- Ni2CuAl (I-4m2), (100) surface, 7.1 Å film: EAM (force field) surface formation energy 1.5 J m-2